crystal & symmetry & system & functional & DOS near EF (about ±0.4 eV) [states/eV per atom] \\
\hline
Nb5Te4 & #87 & B atom occupying a Te lattice site (B_{Te}), 1 out of 12 & DFT-HSE06 & 0.427 \\